First-principles data

ordered NbMo0.5W0.5Se4, sheet
functional: GGA-PBEsol
formation energy: -0.7 eV per atom

TiSi2, (001) film, about 7 Å thick, with Sn for the outermost Si
functional: GGA-PBE
work function: 4.0 eV

ordered Na0.5Li0.5Cl (P4/mmm)
functional: r2SCAN meta-GGA
bulk modulus: 32 GPa

ordered W0.2Mo0.8 (I4/m), (110) face, 14.8 Å film
functional: r2SCAN meta-GGA
remark: doubtful: it includes the strain energy of another functional's geometry
surface energy: 3.3 J/m²

CoCuAl3 (P3m1), Au substituting for Cu, 1 in 6
functional: GGA-PBE
remark: doubtful: it includes the strain energy of another functional's geometry
substitution energy: -0.2 eV

WSSe (P3m1), sheet, 3 layers
functional: GGA-PBEsol
remark: doubtful
ionization energy: 4.5 eV

Pb3SSeTe (P3m1)
functional: r2SCAN meta-GGA
lattice constant a: 4.404 Å
lattice constant c: 10.78 Å

CoPtNi (P3m1), (11-20) face, 6.6 Å film
functional: SevenNet-l3i5 (machine-learned potential)
surface energy: 1.9 J/m²

FeNi3B4 (Amm2), (010) surface, 5.7 Å film
functional: GGA-PBEsol
surface energy: 3.0 J/m²

WGeSi (I4mm), (100) surface, 9.9 Å film
functional: r2SCAN meta-GGA
density of states within about 0.2 eV of the Fermi level: 0.552 states/eV per atom

hcp Y (P63/mmc), (0001) surface, 13.9 Å film
functional: GGA-PBEsol
surface energy: 1.1 J/m²

Cu3MgCd2P4 (P-42m)
functional: DFT-LDA
remark: doubtful: it includes the strain energy of another functional's geometry
formation energy: 0.1 eV per atom

Al2NP (R3m), (11-20) surface, 7.0 Å film
functional: GGA-PBE
surface energy: 0.5 J/m²

Al4P3N (P-43m), Ge substituting for P, 1 in 12
functional: GGA-PBE
remark: doubtful
net spin moment of the cell: 0.969 μB

Y2O3 (Pbcn), (010) face, 8.7 Å film
functional: GGA-PBE
mean distance to the nearest neighbour: 2.198 Å
distance between the film's outermost nuclei: 7.788 Å
shortest distance between two atoms: 2.073 Å

ordered Mg0.75Zn0.25O (Pmm2), substitutional In on the Zn site, under +0.75% of biaxial strain in the (010) plane ({0001} on the underlying hexagonal axes), 1 in 4
functional: GGA-PBEsol
lattice constant a: 3.518 Å
lattice constant b: 4.292 Å
lattice constant c: 6.070 Å
mean distance from the doped site to its 5 nearest neighbours: 2.147 Å
change in volume per atom: 2.005 %